DFT results

- amorphous InGaZnO4 (cooled at 270 K/ps), Ga atom (bonded to 4 O; 2.78 Å from the defect) at an O vacancy (charge +2; the missing O was bonded to 3 In and 1 Ga; nearest metals In at 2.0 Å, In at 2.2 Å, Ga at 2.8 Å, In at 2.8 Å and In at 3.5 Å): r²SCAN (remark: not checked against measurements; a learned potential made the glass; the structure isn't a minimum in HSE06; includes a lasting rearrangement of the glass; without the cell's charged background, about 0.2 eV higher per unit of positive charge; with the core hole its sign may differ) initial-state Ga 1s binding-energy shift (relative to its element's mean in the defect-free film) 0.24 eV, initial-state Ga 1s binding-energy shift (relative to the same atom without the defect) -0.36 eV